Simulation summary

Calculations on Pt3P2 (platinum phosphide) in P-4m2 (on the lattice of Rh3P2) with DFT-PBEsol yield a density of states within about 0.2 eV of the Fermi level of 0.549 states/eV per atom, a Drude plasma energy (mean over directions) of 4.055 eV, a Drude plasma energy (in the basal plane) of 4.211 eV, a Drude plasma energy (along c) of 3.723 eV, a resistivity times mean free path, ρλ (mean over directions) of 14.29 10⁻¹⁶ Ω m² and a resistivity times mean free path, ρλ (in the basal plane) of 13.70 10⁻¹⁶ Ω m².

Calculations on Ni4SiGe in Imma with DFT-r2SCAN yield a density of states within about 0.4 eV of the Fermi level of 0.293 states/eV per atom.

Calculations on PbSnCd2Ge2P2As2 in P1 (-1.6% biaxial strain in the (100) plane) with rVV10 yield a density of states within about 0.2 eV of the Fermi level of 0.106 states/eV per atom.

With DFT-PBEsol, we obtain for Ga2Cu2STe3 in C2 a transverse speed of sound in a polycrystal of 2.220 km/s and an elastic Debye temperature of 254.5 K.